| Formula | Symmetry | Theory | Volume [Å³ per atom] |
|---|---|---|---|
| PtAg₄AlO₂ | P-3m1 | DFT (r2SCAN) | 13.8 |
| hexagonal Ge₂Sb₂Te₅ | - | r2SCAN+D4 | 30.0 |